Simulation summary

formula	space group	system	method	remark	result
cubic Laves phase Rh2Yb	-	neutral Rh antisite on the Yb site (Rh_Yb), periodic cell with 24 atoms	DFT (PBEsol)	doubtful	electronic density of states near the Fermi level (within about 0.4 eV) 3.951 states/eV per atom; net μ_spin per cell 3.359 μ_B
Bi2MoO6	P42/mnm	Nb substituting for Mo, 1 in 4	r2SCAN meta-GGA	-	substitutional energy -1.7 eV